HSE06 run on monoclinic SrFe(PO4)F2 (P21/c) finished: magnitude of the largest Fe magnetic moment within atomic spheres = 4.09 Bohr magnetons
HSE06 run on FePaF6 (Immm) finished: magnitude of the largest Fe magnetic moment within atomic spheres = 3.50 Bohr magnetons, magnitude of the largest Pa magnetic moment within atomic spheres = 0.80 Bohr magnetons
HSE06 run on MgMnV4O12 (P1) finished: magnitude of the largest Mn magnetic moment within atomic spheres = 3.36 Bohr magnetons, magnitude of the largest V magnetic moment within atomic spheres = 0.70 Bohr magnetons
HSE06 run on monoclinic AgMnV2O7 (C2) finished: magnitude of the largest Mn magnetic moment within atomic spheres = 3.34 Bohr magnetons